Simulation summary

Q: What does r2SCAN give for a Ga atom (bonded to 4 O; 3.94 Å from the defect) at an O vacancy (charge +2; the missing O was bonded to 2 In and 1 Ga; nearest metals Ga at 2.0 Å, In at 2.0 Å, In at 2.9 Å, In at 3.4 Å and Ga at 3.5 Å) in amorphous 1:2:1 indium-gallium-zinc oxide (remark: not checked against measurements; a learned potential made the glass; includes a lasting rearrangement of the glass; without the cell's charged background, about 0.2 eV higher per unit of positive charge; with the core hole its sign may differ)?
A: The initial-state chemical shift of the Ga 1s binding energy from its mean in the defect-free film is 0.19 eV and the initial-state gallium 1s core-electron binding energy minus that of the same atom without the defect is -0.06 eV.

Task: estimate the r2SCAN result for a Ga atom (bonded to 4 O; 3.26 Å from the defect) at interstitial H (charge +1; as a hydroxyl; nearest metals Zn at 2.4 Å, In at 2.5 Å, Zn at 2.6 Å, Ga at 3.3 Å and Ga at 3.7 Å) in amorphous InGaZnO4 of low density (4.75 g/cm³) (remark: not checked against measurements; a learned potential made the glass; without the cell's charged background, about 0.2 eV higher per unit of positive charge; with the core hole its sign may differ).
Answer: initial-state chemical shift of the Ga 1s binding energy from its mean in the defect-free film -0.21 eV and initial-state gallium 1s core-electron binding energy minus that of the same atom without the defect 0.05 eV

Task: estimate the r2SCAN result for a Ga atom (bonded to 4 O; 2.82 Å from the defect) at interstitial H (charge -1; as a hydroxyl; nearest metals Zn at 2.4 Å, Zn at 2.4 Å, Ga at 2.5 Å, Zn at 2.6 Å and Ga at 2.8 Å) in amorphous In-Ga-Zn oxide (In:Ga:Zn = 4:2:3) (remark: not checked against measurements; a learned potential made the glass; it may ionize in a larger cell; metals trap two of the electrons, and in HSE06 such forms are almost never as stable as charge +1; without the cell's charged background, about 0.2 eV higher per unit of positive charge; with the core hole its sign may differ).
Answer: initial-state chemical shift of the Ga 1s binding energy from its mean in the defect-free film -0.02 eV and initial-state gallium 1s core-electron binding energy minus that of the same atom without the defect -0.05 eV

Task: estimate the r2SCAN result for a Ga atom (bonded to 4 O; 3.79 Å from the defect) at an O vacancy holding two H (charge 0; as two H on metals; the missing O was bonded to 3 Ga; nearest metals Ga at 1.8 Å, Ga at 1.8 Å, Ga at 2.5 Å, Ga at 3.1 Å and Ga at 3.5 Å) in amorphous Ga2O3 (remark: not checked against measurements; a learned potential made the glass; with the core hole its sign may differ).
Answer: initial-state chemical shift of the Ga 1s binding energy from its mean in the defect-free film 0.20 eV and initial-state gallium 1s core-electron binding energy minus that of the same atom without the defect 0.10 eV

Task: estimate the r2SCAN result for a Ga atom (bonded to 4 O; 2.22 Å from the defect) at interstitial H (charge -1; as H on metal; nearest metals Zn at 1.6 Å, Ga at 2.2 Å, Zn at 2.7 Å, Ga at 2.9 Å and In at 3.0 Å) in amorphous 1:3:2 indium-gallium-zinc oxide (remark: not checked against measurements; a learned potential made the glass; usually not the lowest form at this charge; without the cell's charged background, about 0.2 eV higher per unit of positive charge; with the core hole its sign may differ).
Answer: initial-state chemical shift of the Ga 1s binding energy from its mean in the defect-free film 0.16 eV and initial-state gallium 1s core-electron binding energy minus that of the same atom without the defect 0.06 eV

Task: estimate the r2SCAN result for a Ga atom (bonded to 4 O; 2.55 Å from the defect) at interstitial H (charge -1; as H on metal; nearest metals Ga at 1.7 Å, Ga at 2.0 Å, Ga at 2.5 Å, Zn at 2.9 Å and Ga at 3.1 Å) in amorphous Ga-Zn oxide (Ga:Zn = 5:1) (remark: not checked against measurements; a learned potential made the glass; usually not the lowest form at this charge; without the cell's charged background, about 0.2 eV higher per unit of positive charge; with the core hole its sign may differ).
Answer: initial-state chemical shift of the Ga 1s binding energy from its mean in the defect-free film 0.34 eV and initial-state gallium 1s core-electron binding energy minus that of the same atom without the defect -0.20 eV